DFT results

magnesium lead tin sulfide (MgPbSnS3) (P3m1), (11-20)-oriented surface, 4.0 Å thin film
functional: PBEsol
average nearest-neighbor distance: 2.541 Å
slab thickness between the outermost nuclei: 2.171 Å
min. internuclear distance: 2.468 Å

Li2ScSbS4 (P2/m)
functional: PBEsol
ρ_calc: 3.449 g/cm3
average nearest-neighbor distance: 2.616 Å
unit-cell edge length a: 6.415 Å
unit cell dimension b: 3.744 Å
c-axis lattice parameter: 6.582 Å
lattice parameter β (conventional cell): 109.9 °

Cs2PdTeO6(11-20) (P-3m1), 12.8 Å thin film
functional: SevenNet-0 (machine-learned potential)
specific surface energy: 0.16 J/m2

barium lanthanum ruthenium oxide (Ba2LaRuO6) (R-3), point defect F_O, on 1 of 18 sublattice sites
functional: HSE06
remark: not the ground state; doubtful: it includes the strain energy of another functional's geometry
energy of substitution: -1.29 eV